orthorhombic Cu2GeSe3, (001) plane strained biaxially by -1.5%; LAK; density of electronic states g(E) within roughly 0.2 eV on either side of the Fermi level 0.092 states/eV per atom
trigonal TaMoS3Se (P3m1), (0001) plane strained biaxially by -0.5%; DFT-LDA; density of electronic states g(E) within roughly 0.2 eV on either side of the Fermi level 0.417 states/eV per atom
WReS4 (P-6m2), at 1.5 GPa; rev-vdW-DF2; density of electronic states g(E) within roughly 0.2 eV on either side of the Fermi level 0.584 states/eV per atom; largest on-site spin moment 0.000 μB
trigonal ReMoS2Se2 (P3m1); SCAN; density of electronic states g(E) within roughly 0.2 eV on either side of the Fermi level 0.442 states/eV per atom
tetragonal Ta2Co (I4/mcm); DFT-LDA; density of electronic states g(E) within roughly 0.2 eV on either side of the Fermi level 0.874 states/eV per atom
orthorhombic HfTaSi2 (Pmmm); DFT (PBE); density of electronic states g(E) within roughly 0.2 eV on either side of the Fermi level 0.508 states/eV per atom
orthorhombic ZrTiNbN3 (Imm2), -1.5% [100] uniaxial strain; DFT (r2SCAN); density of electronic states g(E) within roughly 0.2 eV on either side of the Fermi level 0.391 states/eV per atom
orthorhombic WRuO4 (Cmmm), (010) plane strained biaxially by +1%; DFT (PBE); density of electronic states g(E) within roughly 0.2 eV on either side of the Fermi level 0.487 states/eV per atom; E_strained − E_unstrained 4.401 meV/atom; average of the two in-plane principal stresses (tension taken as positive) 5.874 GPa
orthorhombic Pt2NiGe2 (Amm2), at a pressure of 5 GPa; DFT (PBE); density of electronic states g(E) within roughly 0.2 eV on either side of the Fermi level 0.414 states/eV per atom
VNiSi (F-43m), +2.25% shear strain between [001] and [110]; DFT (PBE); density of electronic states g(E) within roughly 0.2 eV on either side of the Fermi level 1.271 states/eV per atom; average band velocity magnitude at E_F 1.397 10⁵ m/s; degree of spin polarisation around E_F 84.91 %; largest on-site spin moment 0.987 μB
InGa (Pm-3m); revPBE; density of electronic states g(E) within roughly 0.2 eV on either side of the Fermi level 0.432 states/eV per atom; average band velocity magnitude at E_F 13.60 10⁵ m/s
orthorhombic PdPtSeTe (Pmm2), using the PdPtSTe cell parameters; DFT (PBEsol); density of electronic states g(E) within roughly 0.2 eV on either side of the Fermi level 0.150 states/eV per atom; average band velocity magnitude at E_F 3.866 10⁵ m/s